## La₃Au₂N (lanthanum gold nitride) in #63
r2SCAN results
remark: metallic, and in good metals electrons carry most of the heat
K/G: 4.27
compressional wave velocity: 3.16 km s⁻¹
transverse sound velocity: 1.33 km s⁻¹
mean acoustic wave velocity: 1.51 km s⁻¹
TD: 151 K
minimum lattice thermal conductivity κ_min: 0.37 W m⁻¹ K⁻¹

## intermetallic LaTa₂Ru₃ in #123
r2SCAN results
remark: metallic, and in good metals electrons carry most of the heat
K/G: 2.32
compressional wave velocity: 4.70 km s⁻¹
transverse sound velocity: 2.46 km s⁻¹
mean acoustic wave velocity: 2.75 km s⁻¹
TD: 313 K
minimum lattice thermal conductivity κ_min: 0.78 W m⁻¹ K⁻¹

## SrY2PdO6 in P21/c
r2SCAN results
K/G: 2.01
compressional wave velocity: 5.85 km s⁻¹
transverse sound velocity: 3.20 km s⁻¹
mean acoustic wave velocity: 3.57 km s⁻¹
TD: 445 K
minimum lattice thermal conductivity κ_min: 1.2 W m⁻¹ K⁻¹

## antiperovskite MgCo3C in Pm-3m
r2SCAN results
remark: metallic, and in good metals electrons carry most of the heat
K/G: 1.70
compressional wave velocity: 7.01 km s⁻¹
transverse sound velocity: 4.03 km s⁻¹
mean acoustic wave velocity: 4.47 km s⁻¹
TD: 604 K
minimum lattice thermal conductivity κ_min: 1.7 W m⁻¹ K⁻¹

## Tl₂Ta₂(HP₅O₁₆)(PO₄)₂ in #11
r2SCAN results
K/G: 1.69
compressional wave velocity: 3.67 km s⁻¹
transverse sound velocity: 2.11 km s⁻¹
mean acoustic wave velocity: 2.35 km s⁻¹
TD: 288 K
minimum lattice thermal conductivity κ_min: 0.75 W m⁻¹ K⁻¹

## Mn4SnH2Si4B2O18 in P-1
r2SCAN+U results
K/G: 2.33
compressional wave velocity: 7.08 km s⁻¹
transverse sound velocity: 3.70 km s⁻¹
mean acoustic wave velocity: 4.14 km s⁻¹
TD: 555 K
minimum lattice thermal conductivity κ_min: 1.6 W m⁻¹ K⁻¹

## La₂Rh₃ZnGe₄ (lanthanum rhodium zinc germanide) in #115
r2SCAN results
remark: metallic, and in good metals electrons carry most of the heat
K/G: 3.73
compressional wave velocity: 4.51 km s⁻¹
transverse sound velocity: 2.00 km s⁻¹
mean acoustic wave velocity: 2.26 km s⁻¹
TD: 252 K
minimum lattice thermal conductivity κ_min: 0.67 W m⁻¹ K⁻¹

## intermetallic Ca₃PtIn₃Sn₂ in #189
r2SCAN results
remark: metallic, and in good metals electrons carry most of the heat
K/G: 1.54
compressional wave velocity: 4.06 km s⁻¹
transverse sound velocity: 2.39 km s⁻¹
mean acoustic wave velocity: 2.65 km s⁻¹
TD: 270 K
minimum lattice thermal conductivity κ_min: 0.57 W m⁻¹ K⁻¹

## intermetallic EuHgSn in #186
r2SCAN results
remark: metallic, and in good metals electrons carry most of the heat
K/G: 1.65
compressional wave velocity: 3.03 km s⁻¹
transverse sound velocity: 1.75 km s⁻¹
mean acoustic wave velocity: 1.95 km s⁻¹
TD: 192 K
minimum lattice thermal conductivity κ_min: 0.40 W m⁻¹ K⁻¹

## Ti₂Te₃ (titanium telluride) in #148
r2SCAN+rVV10 results
remark: metallic, and in good metals electrons carry most of the heat
K/G: 1.29
compressional wave velocity: 4.10 km s⁻¹
transverse sound velocity: 2.53 km s⁻¹
mean acoustic wave velocity: 2.79 km s⁻¹
TD: 284 K
minimum lattice thermal conductivity κ_min: 0.59 W m⁻¹ K⁻¹

## LaPd₄As₃ (lanthanum palladium arsenide) in #123
r2SCAN results
remark: metallic, and in good metals electrons carry most of the heat
K/G: 3.80
compressional wave velocity: 4.29 km s⁻¹
transverse sound velocity: 1.89 km s⁻¹
mean acoustic wave velocity: 2.14 km s⁻¹
TD: 240 K
minimum lattice thermal conductivity κ_min: 0.64 W m⁻¹ K⁻¹

## intermetallic Sc₂NiIn in #123
r2SCAN results
remark: metallic, and in good metals electrons carry most of the heat
K/G: 2.07
compressional wave velocity: 5.06 km s⁻¹
transverse sound velocity: 2.74 km s⁻¹
mean acoustic wave velocity: 3.06 km s⁻¹
TD: 342 K
minimum lattice thermal conductivity κ_min: 0.82 W m⁻¹ K⁻¹

## Pt₈SiB₂ in #12
r2SCAN results
remark: metallic, and in good metals electrons carry most of the heat
K/G: 4.67
compressional wave velocity: 3.98 km s⁻¹
transverse sound velocity: 1.63 km s⁻¹
mean acoustic wave velocity: 1.84 km s⁻¹
TD: 226 K
minimum lattice thermal conductivity κ_min: 0.69 W m⁻¹ K⁻¹

## intermetallic GaAl₈ in #139
r2SCAN results
remark: metallic, and in good metals electrons carry most of the heat
K/G: 2.43
compressional wave velocity: 6.48 km s⁻¹
transverse sound velocity: 3.34 km s⁻¹
mean acoustic wave velocity: 3.74 km s⁻¹
TD: 442 K
minimum lattice thermal conductivity κ_min: 1.2 W m⁻¹ K⁻¹

## NH₄FeBP₂O₈(OH) in #14
r2SCAN+U results
K/G: 1.57
compressional wave velocity: 5.66 km s⁻¹
transverse sound velocity: 3.32 km s⁻¹
mean acoustic wave velocity: 3.68 km s⁻¹
TD: 512 K
minimum lattice thermal conductivity κ_min: 1.5 W m⁻¹ K⁻¹

## intermetallic La₆Co₁₃In in #140
r2SCAN results
remark: metallic, and in good metals electrons carry most of the heat
K/G: 3.15
compressional wave velocity: 3.76 km s⁻¹
transverse sound velocity: 1.77 km s⁻¹
mean acoustic wave velocity: 2.00 km s⁻¹
TD: 223 K
minimum lattice thermal conductivity κ_min: 0.57 W m⁻¹ K⁻¹

## V₅Te₄ (vanadium telluride) in #12
r2SCAN results
K/G: 1.39
compressional wave velocity: 3.98 km s⁻¹
transverse sound velocity: 2.41 km s⁻¹
mean acoustic wave velocity: 2.67 km s⁻¹
TD: 283 K
minimum lattice thermal conductivity κ_min: 0.62 W m⁻¹ K⁻¹

## BaRh2Cu in R3m
r2SCAN results
remark: metallic, and in good metals electrons carry most of the heat
K/G: 2.61
compressional wave velocity: 3.99 km s⁻¹
transverse sound velocity: 2.01 km s⁻¹
mean acoustic wave velocity: 2.25 km s⁻¹
TD: 237 K
minimum lattice thermal conductivity κ_min: 0.56 W m⁻¹ K⁻¹

## La₂Ni₂Si (lanthanum nickel silicide) in #71
r2SCAN results
remark: metallic, and in good metals electrons carry most of the heat
K/G: 3.30
compressional wave velocity: 3.76 km s⁻¹
transverse sound velocity: 1.75 km s⁻¹
mean acoustic wave velocity: 1.97 km s⁻¹
TD: 216 K
minimum lattice thermal conductivity κ_min: 0.55 W m⁻¹ K⁻¹

## Y2IrGeSi in C2/m
r2SCAN results
remark: metallic, and in good metals electrons carry most of the heat
K/G: 1.53
compressional wave velocity: 5.14 km s⁻¹
transverse sound velocity: 3.04 km s⁻¹
mean acoustic wave velocity: 3.37 km s⁻¹
TD: 369 K
minimum lattice thermal conductivity κ_min: 0.85 W m⁻¹ K⁻¹

## La₃Co₇B₂ (lanthanum cobalt boride) in #12
r2SCAN results
remark: metallic, and in good metals electrons carry most of the heat
K/G: 2.44
compressional wave velocity: 4.42 km s⁻¹
transverse sound velocity: 2.27 km s⁻¹
mean acoustic wave velocity: 2.55 km s⁻¹
TD: 313 K
minimum lattice thermal conductivity κ_min: 0.85 W m⁻¹ K⁻¹

## intermetallic Hf₃VIr₁₂ in #123
r2SCAN results
remark: metallic, and in good metals electrons carry most of the heat
K/G: 1.72
compressional wave velocity: 5.24 km s⁻¹
transverse sound velocity: 3.00 km s⁻¹
mean acoustic wave velocity: 3.33 km s⁻¹
TD: 403 K
minimum lattice thermal conductivity κ_min: 1.0 W m⁻¹ K⁻¹

## V₂O₃F₃ in #1
r2SCAN+U results
K/G: 0.69
compressional wave velocity: 5.31 km s⁻¹
transverse sound velocity: 3.73 km s⁻¹
mean acoustic wave velocity: 4.05 km s⁻¹
TD: 522 K
minimum lattice thermal conductivity κ_min: 1.3 W m⁻¹ K⁻¹

## ZnInAlTe₃Se in #1
r2SCAN+rVV10 results
K/G: 1.80
compressional wave velocity: 3.46 km s⁻¹
transverse sound velocity: 1.95 km s⁻¹
mean acoustic wave velocity: 2.17 km s⁻¹
TD: 208 K
minimum lattice thermal conductivity κ_min: 0.42 W m⁻¹ K⁻¹